DFT results

Ga3P2As (space group P63mc), Hg substituting for Ga (next to 1 As and 3 P), 1 in 24 by r2SCAN+D3(BJ)-ATM -> substitution energy 2.0 eV
BaUSi2O8 (space group Cmcm), gallium substitutional on silicon (GaSi), 1 in every 4 substituted by r²SCAN -> substitution energy 5.9 eV